When Ca$_2$CoPt$_3$ (space group R$\bar{3}$m, no. 166) is calculated with PBEsol (remark: not the ground state), the electronic density of states near the Fermi level (within about 0.2 eV) is 0.920 states/eV per atom, the degree of spin polarisation around E$_F$ is -23.09 %, the Voigt–Reuss–Hill shear modulus is 61.89 GPa, the Hill Young's modulus E$_H$ is 160.1 GPa, the c$_{11}$ is 230.7 GPa and the c$_{12}$ is 79.32 GPa.
When Co$_4$Ga$_3$Mn (space group R$\bar{3}$m, no. 166) (-2.4% biaxial strain in the (0001) plane) is calculated with r2SCAN+rVV10, the electronic density of states near the Fermi level (within about 0.2 eV) is 0.513 states/eV per atom, the degree of spin polarisation around E$_F$ is 35.17 %, the max. atomic spin moment m$_s$ is 3.236 μ_B, the E$_{strained}$ − E$_{unstrained}$ is 18.04 meV atom⁻¹ and the average in-plane stress (tensile positive) is -10.69 GPa.
When PbSn (space group R$\bar{3}$m, no. 166) (-3% uniaxial strain along [1-100], other dimensions held) is calculated with r2SCAN+SOC, the electronic density of states near the Fermi level (within about 0.2 eV) is 0.134 states/eV per atom.
When Mo$_5$Ta$_3$ (space group Fmmm, no. 69) (on the lattice of W3Mo5) is calculated with r2SCAN+SOC, the electronic density of states near the Fermi level (within about 0.2 eV) is 0.464 states/eV per atom.
We ran WC on Ag$_2$BaCaCd$_2$ (space group P$\bar{3}$m1, no. 164) and found that its electronic density of states near the Fermi level (within about 0.2 eV) is 0.621 states/eV per atom.
When WTiO4 (space group Imm2) is calculated with HSE12, the electronic density of states near the Fermi level (within about 0.2 eV) is 0.191 states/eV per atom.
When Nb$_3$Ni$_2$ (space group I4/mmm, no. 139) is calculated with HSE06, the electronic density of states near the Fermi level (within about 0.2 eV) is 0.605 states/eV per atom.
When SnGe4C (space group I-4m2) (+0.75% biaxial strain in the (001) plane) is calculated with MS2 (remark: doubtful: the average over energy may be far from the value at the Fermi level itself, and can even change the other way), the electronic density of states near the Fermi level (within about 0.2 eV) is 0.177 states/eV per atom.
When AlMnPtRh (space group F$\bar{4}$3m, no. 216) (on the lattice of MnCoPtAl) is calculated with r2SCAN+rVV10, the electronic density of states near the Fermi level (within about 0.2 eV) is 0.278 states/eV per atom, the average v$_F$ is 6.795 10⁵ m/s, the degree of spin polarisation around E$_F$ is 32.17 % and the max. atomic spin moment m$_s$ is 3.922 μ_B.
We ran HSE12s on CoGaGeRu (space group F$\bar{4}$3m, no. 216) and found that its electronic density of states near the Fermi level (within about 0.2 eV) is 0.176 states/eV per atom and its average v$_F$ is 2.798 10⁵ m/s.
When Pd$_2$Sc$_3$Zn$_3$ (space group P$\bar{6}$2m, no. 189) is calculated with PBEsol, the electronic density of states near the Fermi level (within about 0.2 eV) is 0.638 states/eV per atom, the Voigt–Reuss–Hill shear modulus is 34.16 GPa, the Hill Young's modulus E$_H$ is 91.53 GPa, the c$_{11}$ is 141.0 GPa, the c$_{12}$ is 77.03 GPa and the c$_{13}$ is 74.85 GPa.
When Au$_2$CuZn$_4$ (space group R$\bar{3}$m, no. 166) is calculated with r2SCAN+SOC, the electronic density of states near the Fermi level (within about 0.2 eV) is 0.264 states/eV per atom.
We ran r2SCAN on MoPdV$_2$ (space group P4/mmm, no. 123) and found that its electronic density of states near the Fermi level (within about 0.2 eV) is 1.126 states/eV per atom, its average v$_F$ is 2.882 10⁵ m/s, its ħω_p (directional average) is 4.694 eV, its ω$_p$ (basal plane) is 4.636 eV, its bare c-axis plasma frequency ω$_p$,c is 4.809 eV and its orientation-averaged ρλ product is 7.656 10⁻¹⁶ Ω m².
When Nb2W3Mo4 (space group P-3m1) (+1% biaxial strain in the (0001) plane) is calculated with HISS, the electronic density of states near the Fermi level (within about 0.2 eV) is 0.280 states/eV per atom, the E$_{strained}$ − E$_{unstrained}$ is 4.351 meV atom⁻¹ and the average in-plane stress (tensile positive) is 4.389 GPa.
We ran HISS on niobium metal (space group Cccm, no. 66) and found that its electronic density of states near the Fermi level (within about 0.2 eV) is 0.710 states/eV per atom.
We ran LDA on NbTi2C2N (space group P3m1) and found that its electronic density of states near the Fermi level (within about 0.2 eV) is 0.342 states/eV per atom.
When STi$_2$ (space group P6$_3$/mmc, no. 194) (on the lattice of Hf2S) is calculated with HSE06, the electronic density of states near the Fermi level (within about 0.2 eV) is 0.590 states/eV per atom.
We ran r2SCAN+SOC on tetragonal diplatinum silicide (+1.8% shear strain between [110] and [001]) and found that its electronic density of states near the Fermi level (within about 0.2 eV) is 0.257 states/eV per atom, its average v$_F$ is 9.695 10⁵ m/s, its E$_{strained}$ − E$_{unstrained}$ is 0.942 meV atom⁻¹ and its shear stress τ is 1.111 GPa.
When LuMn$_2$Sb$_2$ (space group P$\bar{3}$m1, no. 164) is calculated with PBEsol (remark: doubtful), the electronic density of states near the Fermi level (within about 0.2 eV) is 0.686 states/eV per atom.
When EuMn$_2$Sb$_2$ (space group P$\bar{3}$m1, no. 164) is calculated with SOGGA (remark: not the ground state), the electronic density of states near the Fermi level (within about 0.2 eV) is 1.490 states/eV per atom, the degree of spin polarisation around E$_F$ is 3.47 % and the max. atomic spin moment m$_s$ is 6.478 μ_B.
We ran LDA on Ti2Si2TeSe (space group P4mm) and found that its electronic density of states near the Fermi level (within about 0.2 eV) is 0.208 states/eV per atom.
We ran PBEsol on BaPt$_2$Zn$_2$ (space group I4/mmm, no. 139) (+3.38% shear strain between [100] and [001]) and found that its electronic density of states near the Fermi level (within about 0.2 eV) is 0.381 states/eV per atom, its E$_{strained}$ − E$_{unstrained}$ is 2.630 meV atom⁻¹ and its shear stress τ is 1.201 GPa.
When Cu$_2$Mg$_3$Sn (space group P4/mmm, no. 123) is calculated with r2SCAN, the electronic density of states near the Fermi level (within about 0.2 eV) is 0.297 states/eV per atom.
When Au$_2$ZnZr (space group Fm$\bar{3}$m, no. 225) is calculated with optB88-vdW, the electronic density of states near the Fermi level (within about 0.2 eV) is 0.424 states/eV per atom and the average v$_F$ is 6.586 10⁵ m/s.